Calculated properties

baddeleyite-type HfO2, ruthenium interstitial, charge +1, spin 1/2, about Ci symmetry, nucleus: Hf with 7 O at 2.03 to 2.28 Å, 3.3 Å from the atom with the most spin, mean of 2 alike by PBEsol on HSE06 geometries (remark: hardly checked against measurements for such a metal; the isotropic part lacks core polarization) => ¹⁷⁷Hf isotropic hyperfine parameter a_iso 0.36 MHz, axial part (A∥ − A_iso)/2 of the ¹⁷⁷Hf hyperfine tensor -0.09 MHz